BaPbNbVO6 (F-43m) / r2SCAN / mass per unit volume: 7.49 g cm⁻³ / energy relative to competing phases: 50 meV per atom / atomisation energy per atom: 5.95 eV/atom / total density of states (TDOS) at E_F: 0.20 per eV per atom
S₅SeTi₃ (Pmn2₁) / r2SCAN+rVV10 / modulus of rigidity: 38 GPa / Young modulus: 90 GPa
GaInMgP₄Sn (I-4) / ensemble Monte Carlo (on r2SCAN's valleys corrected by HSE06) / electron velocity roll-off from the peak field E_p to 2E_p: 24 % / electron v_d,max: 1.78 10⁷ cm/s / applied field needed to bring electrons to 90% of their highest drift velocity: 12 kV/cm / electron drift mobility in the field direction from Monte Carlo simulation: 2300 cm² V⁻¹ s⁻¹ / threshold field E_th for peak electron velocity: 17 kV/cm / average carrier energy for electrons under a 100 kV/cm applied field: 0.438 eV
Cd₅Li₆Sb₄Sn (P1) / r2SCAN+rVV10 with the gap of HSE06, with independent particles / optical constant k of the film at 365 nm: 2.48 / film n at 365 nm: 3.95